Within PET-OMat-S (machine-learned potential), Cu2 Mn1 Ni1 (space group I-4m2) (remark: without LO-TO splitting) is found to have an ω_max(Γ) of 260 cm-1.
Ag2 Ca1 Se2 (space group P-3m1) was studied in DFT (PBEsol) (remark: without LO-TO splitting), where its ω_max(Γ) equals 190 cm-1.
Ge1 Pt1 Zr2 (space group P2_1/m) was studied in MACE-MPA-0 (machine-learned potential) (remark: without LO-TO splitting), where its ω_max(Γ) equals 201 cm-1.
BaZnAl3 (space group I-4m2) was studied in MACE-MPA-0 (machine-learned potential) (remark: without LO-TO splitting), where its ω_max(Γ) equals 287 cm-1.